barium actinium beryllium sulfide (BaAc$_{2}$BeS$_{5}$) in I4/mcm
functional: r2SCAN meta-GGA
mean Bader basin volume (Ba): 26.7 Å³
mean Bader basin volume (Be): 2.0 Å³
mean Bader basin volume (Ac): 23.4 Å³
mean Bader basin volume (S): 29.3 Å³

bismuth manganese chloride (Bi$_{2}$MnCl$_{8}$) in C2/m
functional: r2SCAN+U+rVV10
mean Bader basin volume (Bi): 19.4 Å³
mean Bader basin volume (Mn): 11.5 Å³
mean Bader basin volume (Cl): 28.1 Å³

La-Ru-Ir compound La$_{9}$Ru$_{2}$Ir$_{4}$ in P$\bar{3}$c1
functional: r2SCAN meta-GGA
mean Bader basin volume (La): 27.0 Å³
mean Bader basin volume (Ru): 32.0 Å³
mean Bader basin volume (Ir): 33.8 Å³

Sr2AlWO6 in I4/mmm
functional: r2SCAN+U
mean Bader basin volume (Sr): 15.2 Å³
mean Bader basin volume (Al): 3.2 Å³
mean Bader basin volume (W): 9.3 Å³
mean Bader basin volume (O): 12.4 Å³

manganese rhodium selenide (Mn$_{2}$RhSe$_{4}$) in Cm
functional: r2SCAN meta-GGA
mean Bader basin volume (Mn): 11.4 Å³
mean Bader basin volume (Rh): 15.5 Å³
mean Bader basin volume (Se): 25.6 Å³

sodium copper mercury chloride (NaCu$_{2}$HgCl$_{6}$) in C2/c
functional: r2SCAN+U+rVV10
mean Bader basin volume (Na): 8.9 Å³
mean Bader basin volume (Cu): 13.9 Å³
mean Bader basin volume (Hg): 20.7 Å³
mean Bader basin volume (Cl): 29.7 Å³

iron gold antimonide (FeAuSb$_{4}$) in P2$_{1}$/c
functional: r2SCAN meta-GGA
mean Bader basin volume (Fe): 13.8 Å³
mean Bader basin volume (Au): 23.6 Å³
mean Bader basin volume (Sb): 25.3 Å³

scandium plutonium sulfide (Sc$_{3}$PuS$_{4}$) in R$\bar{3}$m
functional: r2SCAN meta-GGA
mean Bader basin volume (Sc): 10.8 Å³
mean Bader basin volume (Pu): 21.0 Å³
mean Bader basin volume (S): 24.3 Å³